Simulation summary

## Ni2GeSi in P2_1/m, monoclinic, +1.6% isotropic strain within the (100) plane
PBEsol results
density of states within about 0.2 eV of the Fermi energy: 0.311 states/eV per atom

## SnHfS4 in P-4m2, tetragonal
PBE results
unit cell dimension a: 4.367 Å
length of lattice vector c: 6.880 Å
density: 5.385 g/cm³
average nearest-neighbor distance: 2.515 Å